Q: What does WC give for the Y_Ca defect in AuCaSr2 in No. 63 (1-in-6 replacement) (remark: doubtful: it includes the strain energy of another functional's geometry)?
A: The substitution energy is 0.51 eV.